{"formula": "LiF", "sg": "Fm-3m", "case": "-2% biaxial strain in the (111) plane", "xc": "PET-MAD-S 1.6 (machine-learned potential)", "energy relative to the unstrained cell [meV/atom]": 3.582, "mean in-plane stress, positive in tension [GPa]": -3.713}
{"formula": "zinc selenide (ZnSe)", "case": "-2% biaxial strain parallel to (001)", "xc": "AM05", "energy relative to the unstrained cell [meV/atom]": 4.083, "mean in-plane stress, positive in tension [GPa]": -1.467}
{"formula": "hexagonal MgB₂", "case": "ε_[0001] = +0.8%, uniaxial", "xc": "CHGNet 0.3.0 (machine-learned potential)", "energy relative to the unstrained cell [meV/atom]": 0.530, "uniaxial stress, positive in tension [GPa]": 2.190}
{"formula": "scandium indium aluminum nitride (ScInAlN₃)", "sg": "P3m1", "case": "uniaxial [0001] strain of +3%, laterally clamped", "xc": "DFT-PBEsol", "energy relative to the unstrained cell [meV/atom]": 12.45, "uniaxial stress, positive in tension [GPa]": 12.65}